DFT results

compound  space group  method  computed band gap [eV]
Sc$_2$InN$_3$  P$\bar{3}$m1  DFT-LDA  0.92